crystal, symmetry, method, N(E) within ~0.4 eV of EF [states/eV per atom], maximum spin magnetic moment on a single atom [μ_B]
ScMnRh6, "Pmmm, no. 47", r²SCAN+rVV10, 0.986, 3.853